Calculations on Ru(CH2CHCHCH2)(PhEt) adsorbed on Ru(10-15) precovered with 1.2 PhEt per nm² (1.69 nm² cell, PhEt: ethylbenzene) with RPBE//rev-vdW-DF2 (remark: the same calculation in rev-vdW-DF2 missed its lab check on clean surfaces; an adsorbate's ring lies on the surface, and has nearly left its metal) yield an E_ads (negative if bound) of -1.61 eV and an adsorption energy relative to that on the clean surface (positive = destabilized) of 0.14 eV.
Calculations on Ir(EtCp)(chd) adsorbed on Ir(111) precovered with 3.7 NH per nm² (1.61 nm² cell, chd: 1,3-cyclohexadiene) with rev-vdW-DF2 (remark: this method missed its lab check on clean surfaces; the layer has a lower arrangement that the search missed; the search may have missed a lower arrangement of the layer) yield an E_ads (negative if bound) of -0.94 eV.
With r2SCAN+rVV10//rev-vdW-DF2, we obtain for (CH3)3CNH2 adsorbed on Mo(110) precovered with 2.9 (CH3)3CN per nm² (1.75 nm² cell) (remark: the same calculation in rev-vdW-DF2 missed its lab check on clean surfaces) an E_ads (negative if bound) of -0.55 eV.
With r2SCAN+rVV10//rev-vdW-DF2, we obtain for (CH3)3CNH2 adsorbed on Rh(111) precovered with 9.9 F per nm² (1.01 nm² cell) (remark: the same calculation in rev-vdW-DF2 missed its lab check on clean surfaces; the slab's lower magnetic state isn't used) an E_ads (negative if bound) of -2.66 eV and an adsorption energy relative to that on the clean surface (positive = destabilized) of -0.99 eV.
Calculations on Al(N(CH3)2)2Cl adsorbed on the Al-terminated NiAl(100) surface with optB88-vdW//rev-vdW-DF2 (remark: the same calculation in rev-vdW-DF2 missed its lab check) yield an E_ads (negative if bound) of -3.68 eV and an E_form (ref. Al(s), CH4(g), NH3(g), HCl(g), H2(g)) of -1.81 eV.